Compound; Space group; Case; Functional; Result
Sn4Bi2P; R-3m; (10-11) surface, 11.0 Å film; r²SCAN+rVV10; density of electronic states g(E) within roughly 0.2 eV on either side of the Fermi level 0.412 states/eV per atom
TaRuGe; P-6m2; -; GGA-PBEsol; "density of electronic states g(E) within roughly 0.2 eV on either side of the Fermi level 0.485 states/eV per atom; Fermi-surface average of vF 5.989 10⁵ m/s; G_Hill 94.65 GPa; Young's modulus (Voigt–Reuss–Hill average) 251.0 GPa; elastic stiffness c11 422.0 GPa; elastic stiffness c12 238.8 GPa"
(100) Sc4AsTe3 surface; I4/mmm; 14.2 Å thick film; HSE; density of electronic states g(E) within roughly 0.2 eV on either side of the Fermi level 0.480 states/eV per atom
(100) Mg2LaZn2 surface; I4/mmm; 4.3 Å thick film; r²SCAN+SOC; density of electronic states g(E) within roughly 0.2 eV on either side of the Fermi level 0.985 states/eV per atom